DFT results

optB88-vdW//rev-vdW-DF2 run on reaction of adsorbed SiF with adsorbed H to form adsorbed HF and adsorbed Si on Si-terminated IrSi(011) (indexed with b < a < c) (remark: the same calculation in rev-vdW-DF2 missed its lab check) finished: activation energy Ea (reference: reactants adsorbed separately) = 1.72 eV
transition-state theory on rev-vdW-DF2//r²SCAN+rVV10 run on a-Ta2O5 with an OH site density of 4.7 sites/nm², tetrakis(dimethylamido)hafnium adsorbed on a full inhibitor layer of acetylacetone (enol) (bound by Hacac + OH* → C5H7O2* + H2O; 3.1 per nm²), 1.27 nm² cell, gas at 10 Pa (remark: not checked against measurements; one patch of a glass that a learned potential made; the slab has a lower form; with estimated vibrations) finished: log10(θ) at adsorption-desorption equilibrium for the intact molecule, 250 °C, reactions ignored = -9.0
r²SCAN+rVV10 run on polar orthorhombic (Pca21) HfO2 with Sr on 3.12% of the cation sites and compensating vacancies on 1.56% of the O sites, (001) film at -2% biaxial strain, one quasi-random Hf31SrO63 cell, single domain, axis 1 the long one and 3 along the polarization as counted from fluorite finished: clamped-ion piezoelectric constant e33 = 0.61 C m⁻², e33 (internal-strain contribution) = -1.50 C m⁻², clamped-ion elastic constant C33 = 458 GPa
r²SCAN run on reduced-density amorphous InGaZnO4 (ρ = 5.24 g cm⁻³), Zn atom (bonded to 4 O; 3.16 Å from the defect) at an O vacancy (charge 0; the missing O was bonded to 1 Ga and 2 Zn; nearest metals Ga at 1.4 Å, Zn at 1.6 Å, Zn at 2.4 Å, Zn at 3.2 Å and In at 3.5 Å) (remark: not checked against measurements; a learned potential made the glass; with the core hole its sign may differ) finished: Zn 1s binding energy shift in the initial-state approximation, relative to the Zn mean in the pristine film = -0.01 eV, defect-induced initial-state shift in the Zn 1s binding energy of the same atom = 0.06 eV
r²SCAN-D4//ωB97X-D3(BJ) run on exchange reaction TaCl5(g) + BH3(g) → TaHCl4(g) + BH2Cl(g) (remark: not checked against measurements) finished: molar reaction enthalpy ΔrH at T = 298 K = 25.0 kJ mol⁻¹
RPBE//rev-vdW-DF2 run on the reaction Ru(Me-amd)2(CO)2* → Ru(Me-amd)(CO)2* + Me-amd* on Ru/Si-terminated CsCl-type RuSi(110), Me-amd: N,N'-dimethylacetamidinate (remark: this method puts whole depositions too far uphill) finished: energy change of the surface reaction, each species adsorbed on its own = -1.39 eV
B2GP-PLYP-D3(BJ)//ωB97X-D3(BJ) run on gas-phase dissociation Sn(tBu) → Sn + tBu (remark: not checked against measurements; an atom's spin-orbit lowering may be too small) finished: energy required to break the bond at T = 0 K = 1.82 eV
LC-ωPBE-D3(BJ)/SMD//B3LYP-D4 run on the aqueous cleavage of the Si-O bond of SiH-O at a corner of the cage Si4O6, whose other corners bear H (a cluster model of hydrogen silsesquioxane) by HF, 3 further explicit waters, etchant at 1 mol/L, associative path (remark: this method missed its lab check; the change with temperature is unreliable) finished: log10(k_Eyring/s⁻¹) per bond at 80 °C with 1 mol/L etchant = 5.5